- Ta2N (P-31m), O trapped at a vacancy of N, the lowest of the inequivalent N sites: r2SCAN meta-GGA (remark: not checked against measurements) base-10 logarithm of the number of vacancies per host atom needed to bind half of the oxygen atoms at 100 °C -25.8, base-10 logarithm of the number of vacancies per host atom needed to bind half of the oxygen atoms at 400 °C -14.5, base-10 logarithm of the number of vacancies per host atom needed to bind half of the oxygen atoms at 800 °C -9.3
- bixbyite In2O3 (Ia-3), vacancy of In, charge -2, spin 1/2, on the In site with 6 O at a mean 2.19 Å, about C1 symmetry: HSE06 hybrid DFT (remark: this charge is never the stable one) total indium spin population -0.02 electrons, total oxygen spin population 1.02 electrons
- addition channel of the gas-phase MoO₂I₂ + NH₃ reaction leading to Mo(NH₂O)(OH)I₂: ωB97X-D3(BJ) Hirshfeld charge of Mo in the first reactant 0.75 e, H–N interatomic distance for the bond undergoing reaction in the second reactant 1.01 Å, MBO(H–N) for the reacting bond in the second reactant 1.00
- 4-atom copper cluster on the α-cristobalite SiO₂(101) surface functionalized with 4.9 Si-CH₃ groups/nm², before reaction with the surface: DFT (PBEsol) (remark: the same calculation in r2SCAN+rVV10 missed its lab check; the flat form isn't level) energy of the heaped or upright form less the flat-lying form -0.07 eV
- perovskite compound BaZrO₃, (001) film at +3% biaxial strain, space group Ima2, pseudocubic axes a ≤ b: PBEsol on r2SCAN+rVV10 geometries (remark: this method missed its lab check; its symmetry isn't settled) high-frequency dielectric constant along a 4.93, ion-clamped dielectric constant along b 4.93, ε∞ (E ∥ c) 4.97
- Ti2AlC MAX phase (P63/mmc), r2SCAN structure: r2SCAN + Boltzmann transport with a constant mean free path (remark: this method missed its lab check; the bands' parts of the mean Hall coefficient nearly cancel, so unequal scattering could change even its sign; so anisotropic that a polycrystal's value can lie far from the mean) ordinary RH at 295 K (H ∥ a, low-field limit, negative if electron-like) -2.77 ×10⁻¹⁰ m³/C, initial slope dρ_H/dB of the ordinary Hall resistivity at 295 K for B ∥ c (negative if electron-like) 2.15 ×10⁻¹⁰ m³/C, low-field ordinary Hall constant at 295 K, averaged over field directions (positive if hole-like) -1.13 ×10⁻¹⁰ m³/C
- an intermediate of the gas-phase ligand exchange HfI4 + Al(CH3)3 → Hf(CH3)I3 + Al(CH3)2I, singlet, with both the old and the new bonds: ωB97X-D3(BJ) Hf–I distance (bond broken in the reaction) 2.91 Å, Mayer bond index of the Hf-I bond that the reaction cleaves 0.64, Al–C distance (bond broken in the reaction) 2.01 Å, Mayer bond index of the Al-C bond that the reaction cleaves 0.79, d(Hf–C) for the bond formed by the reaction 2.59 Å, Mayer bond order for the hafnium–carbon bond established in the course of the reaction 0.40
- c-BAs, interstitial P, q = -1, defect density 1×10²⁰ cm⁻³, RTA at 300 K, without phonon-carrier scattering: HSE06 (partly with r2SCAN force constants) + T-matrix and Boltzmann transport (remark: the same calculation in r2SCAN missed its lab check on dopants that give free carriers; from a small supercell, whose images affect the defect strongly) frequency below which phonons carry 50% of the heat 2.0 THz, phonon MFP Λ at κ_cum/κL = 50% 810 nm
- isolated neutral Cl–Ta atom pair, for the lowest state found, signed by the polarity of the tantalum end: scalar-relativistic r2SCAN dipole moment with the atoms 1.3 Å apart -0.03 D, dipole moment with the atoms 1.4 Å apart 0.26 D, dipole moment with the atoms 1.5 Å apart 0.35 D, dipole moment with the atoms 1.6 Å apart 0.35 D, dipole moment with the atoms 1.8 Å apart 0.34 D, dipole moment with the atoms 2 Å apart 1.25 D
- gas-phase reaction IrO3 → IrO2 + O: optB88-vdW//PBE0-D3(BJ) (remark: not checked against measurements) ΔH_298K of reaction 487.4 kJ mol⁻¹
- the aqueous cleavage of the Ge-Si bond of Ge(SiH3)2(OH)-SiH3 (a cluster model of SiGe) by OH⁻, 3 further explicit waters, etchant at 1 mol/L, direct path with no adduct: ωB97M-V/C-PCM//B3LYP-D4 (remark: this method missed its lab check) Gibbs energy change ΔG for forming the prereaction complex from the separated reactants at 25 °C 8.6 kJ mol⁻¹, G(intermediate) − G(separated reactants) at 25 °C (bond broken, new group on the center) 70.3 kJ mol⁻¹, relative Gibbs energy of TS2 (hydrogen transfer, 25 °C, separated reactants as zero) 81.3 kJ mol⁻¹, ΔG(separated reactants → product complex) at 25 °C 5.5 kJ mol⁻¹
- amorphous Al₂O₃ bearing 7.2 OH per nm², with adsorbed SiF₂, 0.90 intact molecules per nm²: r2SCAN+rVV10 (remark: not checked against measurements; one small patch, and a learned potential made the glass; the surface is metastable, as it has a lower form; a bond of the surface opens) binding energy to the surface (negative if bound) -1.85 eV
- isolated neutral Si–K atom pair, lowest-energy state found, zero impact parameter, as a function of c.m. collision energy: scalar-relativistic CCSD(T) (remark: not checked against measurements) r_min at 1000 eV 0.4307 Å, r_min at 3000 eV 0.2675 Å
- amorphous In-Ga-Zn oxide (In:Ga:Zn = 3:1:2), O vacancy holding one H (charge 0; as H on metal; the missing O was bonded to 3 In; nearest metals In at 2.0 Å, In at 2.2 Å, In at 2.4 Å, Zn at 3.4 Å and Zn at 3.5 Å): HSE06 on r2SCAN geometries (remark: not checked against measurements; a learned potential made the glass; it may ionize in a larger cell; this form is never the stable one in HSE06) standard deviation σ of the entire In, Ga and H hyperfine pattern in ESR 754.4 mT, root-mean-square width of the entire electron spin resonance spectrum arising from indium, gallium and hydrogen hyperfine interactions (neglecting the nucleus that broadens it most) 87.6 mT, PR_spin (fraction of cell, ≈170 atoms) 0.024
- Mo_N(inner) in freestanding 1L MoSi₂N₄: r2SCAN+rVV10 (remark: not checked against measurements) formation energy when neutral (from bcc Mo and N2 gas) 7.45 eV
- unsupported 10-cation-layer (011) slab cleaved from ferroelectric o-HfO₂ (Pca21), polar axis along c, clean surfaces: r2SCAN+rVV10 (remark: not checked against measurements; it may have no barrier to the lower form; only metastable; the k-mesh can miss a band edge) Eea relative to the bulk conduction-band edge (positively polarised face) -0.04 eV, bulk-referenced electron affinity (negative polarization face) 2.89 eV
- antipolar orthorhombic Pbca ZrO₂ with a dysprosium cation fraction of 18.8% and a compensating oxygen-vacancy concentration of 4.69% of O sites, σ = 0, single SQS configuration, Zr₂₆Dy₆O₆₁: DFT (PBEsol) (remark: not checked against measurements; the polar phase is strongly distorted; a more distorted form of the stress-free polar phase is lower; the antipolar phase is strongly distorted; a more distorted form of the stress-free antipolar phase is lower) ΔE vs. Pca2_1 -9.1 meV per formula unit
- isolated Cu adatom on W(110) whose top layer contains In at a fraction of 1/4: DFT (PBEsol) (remark: not checked against measurements; the added element's arrangement is assumed) lowest hopping diffusion barrier 0.832 eV
- amorphous In-Ga-Zn oxide (In:Ga:Zn = 4:2:3), O atom (neighbours Ga at 1.81 Å (which has 4 O), Ga at 1.85 Å (4 O), Zn at 2.13 Å (4 O), In at 2.35 Å (6 O); 3.1 Å from the defect) at an O vacancy (charge +2; the missing O was bonded to 1 In, 1 Ga and 2 Zn; nearest metals Zn at 2.3 Å, Zn at 2.3 Å, Ga at 2.9 Å, Ga at 3.2 Å and In at 3.7 Å), 1 eV broadening, energy scale calibrated to ZnO's measured peak: r2SCAN with a full core hole (remark: not checked against measurements; a learned potential made the glass; includes a lasting rearrangement of the glass) σ_peak (O K-edge absorption, 1st of 2 peaks) 1.31 Mb, X-ray absorption cross-section σ at the 2nd of 2 O K-edge peaks 0.54 Mb
- SiC (No. 216), Si substituting for C at an extrinsic stacking fault (ESF) on (111), defect charge of 0: HSE06 on r2SCAN geometries (remark: not checked against measurements) ΔE_seg (site adjacent to the fault plane, nearest position, negative = segregation favored) -0.027 eV
- amorphous In-Ga-Zn oxide (In:Ga:Zn = 3:2:1), In atom (neighbours O at 2.11, 2.16, 2.17, 2.18 and 2.21 Å; H at 2.00 Å; nearest metal Ga at 3.06 Å; 1.97 Å from the defect) at an O vacancy holding one H (charge 0; as H on metal; the missing O was bonded to 2 In and 1 Ga; nearest metals Ga at 1.9 Å, In at 2.0 Å, In at 2.3 Å, Ga at 3.3 Å and Zn at 3.4 Å): LAK on r2SCAN geometries (remark: not checked against measurements; a learned potential made the glass; it may ionize in a larger cell; the isotropic part lacks core polarization; this form is never the stable one in HSE06) isotropic part of the ¹¹⁵In hyperfine tensor 207 MHz, principal ¹¹⁵In hyperfine coupling constant of least magnitude 192 MHz, A_mid(¹¹⁵In) (hyperfine principal value of intermediate magnitude) 193 MHz, principal ¹¹⁵In hyperfine coupling constant of greatest magnitude 235 MHz
- H/Ge(001)-(2×1), H-covered everywhere but the reaction site, reaction SiH2Cl* → SiH* + HCl(g) (elimination from an adsorbed fragment; the group's Cl leaves with one of its own H atoms) at the two atoms of one dimer (Ge-SiH2Cl and Ge-H), surface cell area 2.56 nm²: r2SCAN+rVV10 (remark: not checked against measurements) activation barrier relative to the start of the reaction pathway 2.88 eV, activation energy of the reverse reaction starting from the adsorbed products 0.34 eV
- In₀.₅Ga₀.₅P(001)-2×2:H, reaction Ga(CH3)3(g) + H* → Ga(CH3)2* + CH4(g) (exchange with a surface group; the molecule's C atom bonds to the surface group's H atom, and the rest of the molecule stays on the surface) at a surface P atom, one hydrogen atom per dimer, 1.28 nm² surface cell: rev-vdW-DF2//r2SCAN+rVV10 (remark: not checked against measurements; one random arrangement of the alloy) precursor-state adsorption energy before reaction (negative = bound) -0.85 eV, energy of the separated products relative to the separated reactants -1.02 eV, reaction energy to the adsorbed product state, referenced to the separated reactants, before desorption -1.19 eV, E_des of the gaseous product 0.17 eV
- bimolecular gas-phase exchange SiF₄ + AlCl₃ → SiClF₃ + AlCl₂F: PW6B95-D3(BJ)//ωB97X-D3(BJ) (remark: not checked against measurements; the saddle lies below the separated products) H(TS) − H(separated reactants) at 298 K on the singlet (S = 0) surface 17.7 kJ mol⁻¹